Calculated properties

WC predicts that BiRu$_{2}$Mn (Fm$\bar{3}$m, #225) (keeping the MnRu$_{2}$Sb lattice) has a density of states within about 0.2 eV of the Fermi level of 0.718 states/eV per atom, a mean Fermi velocity of 2.762 10⁵ m/s, a spin polarisation near the Fermi level of 92.96 % and a largest spin moment on one atom of 3.418 μB. PBEsol gives NaCl-type lanthanum monoxide (biaxial ε$_{∥}$ = +3%, (001) plane) a density of states within about 0.2 eV of the Fermi level of 0.527 states/eV per atom, a mean Fermi velocity of 6.741 10⁵ m/s, a Drude plasma energy (mean over directions) of 6.484 eV, a Drude plasma energy (in the basal plane) of 6.416 eV, a Drude plasma energy (along c) of 6.617 eV and a resistivity times mean free path, ρλ (mean over directions) of 8.843 10⁻¹⁶ Ω m². LDA predicts that LaCsO$_{2}$ (R$\bar{3}$m, #166) has a volume of 20 Å³/atom. r²SCAN+D3(BJ) gives InCu (P6$_{3}$/mmc, #194) (+1.5% [1$\bar{1}$00] uniaxial strain) a volume of 18 Å³/atom. MGGAC predicts that Pb$_{2}$Ag$_{2}$S$_{3}$ (C2/m, #12) has a theoretical smallest direct gap of 1.556 eV. r2SCAN predicts that GaK$_{4}$B$_{3}$C$_{4}$ (Imm2, #44) has a theoretical band gap of 0.0 eV. MACE-MPA-0 (machine-learned potential) gives Pb$_{4}$Mn (Im$\bar{3}$m, #229) a lowest optical phonon at the zone centre (negative if imaginary) of -30.61 cm⁻¹. SG4 predicts that Ga$_{2}$PdLi (Fm$\bar{3}$m, #225) has a density of states within about 0.2 eV of the Fermi level of 0.222 states/eV per atom, a mean Fermi velocity of 10.73 10⁵ m/s, a Drude plasma energy (mean over directions) of 7.087 eV and a resistivity times mean free path, ρλ (mean over directions) of 11.36 10⁻¹⁶ Ω m². HSE06 gives Zn$_{3}$CdSe$_{2}$Te$_{2}$ (P3m1, #156) a theoretical smallest direct gap of 0.870 eV. r²SCAN+rVV10 gives Ta$_{2}$SrBaO$_{6}$ (P4/mmm, #123) (applied [001]–[110] shear of +3.6%) a density of states within about 0.2 eV of the Fermi level of 0.241 states/eV per atom, an energy relative to the unstrained cell of 3.475 meV/atom and a shear stress of 2.407 GPa. PBEsol gives PbSn$_{3}$S$_{2}$Se$_{2}$ (C2/m, #12) a bulk modulus of 58 GPa. SevenNet-l3i5+D3(BJ) (machine-learned potential) gives PdScAs (F$\bar{4}$3m, #216) a volume of 19 Å³/atom. HLE16 gives ZnCdMg$_{2}$O$_{4}$ (Amm2, #38) a theoretical smallest direct gap of 3.081 eV. PBEsol gives Na2AcYSe4 (P2/m) a lowest optical phonon at the zone centre (negative if imaginary) of 50.98 cm⁻¹, a mean electronic relative permittivity of 5.971 and a long-wavelength refractive index (mean over directions) of 2.444. PBEsol gives BaMg2AgSi (I4mm) an elastic constant C33 of 73.74 GPa, an elastic constant C44 of 30.68 GPa, a Drude plasma energy (mean over directions) of 4.008 eV, a Drude plasma energy (in the basal plane) of 3.727 eV, a Drude plasma energy (along c) of 4.518 eV and a resistivity times mean free path, ρλ (mean over directions) of 18.63 10⁻¹⁶ Ω m². HSE06 predicts that Sn$_{2}$PtCdO$_{6}$ (Cmmm, #65) has a volume of 12 Å³/atom.